formula	space group	case	theory	remark	result
Si	-	Ni migration by the interstitial mechanism, diamond-cubic, charge 0	RPA+ on r²SCAN's orbitals	-	migration barrier (in all three dimensions) 0.10 eV
bulk 2H-MoS2	-	interstitial Ga (Ga_i) diffusion, +1 charge state	DFT (r2SCAN)	r2SCAN's barrier changed by -0.12 eV from the smaller supercell to the larger, so it may not be converged in the cell's size	migration barrier (within the (0 0 1) plane) 1.35 eV
C-type Lu2Si2O7	-	Lu vacancy hopping, ion charge: 3, path: the easiest	HSE06 on a learned potential's paths	-	migration barrier 1.44 eV
monoclinic HfO2	-	interstitial As (As_i) diffusion, +3 charge state	RPA+ on r²SCAN's orbitals	this method missed its lab check	migration barrier (along [1 0 1]) 3.45 eV
zinc-blende ZnTe	-	interstitial Sn (Sn_i) diffusion, +2 charge state	DFT (r2SCAN)	this method missed its lab check	migration barrier (in all three dimensions) 0.99 eV
rock-salt MgO	-	O vacancy hopping, +2 charge state	RPA+ on r²SCAN's orbitals	not checked against measurements	migration barrier (one hop, over the shortest distance, 2.97 Å) 2.21 eV
Zr3O	R-3c	interstitial O (O_i) diffusion, path: the easiest	r²SCAN on a learned potential's paths	-	migration barrier 1.75 eV
rhombohedral TaLiO3	-	diffusion of O-site C via O vacancies, neutral	DFT (r2SCAN)	The lowest form's or the saddle's largest moves, in the smaller cell and then in HSE06, add up to over 0.8 Å, so HSE06's value is less sure	migration barrier (within the (0 0 1) plane) 2.11 eV; top of the highest hop in which the guest moves 2.01 eV; upper bound on the migration barrier (in all three dimensions) 2.22 eV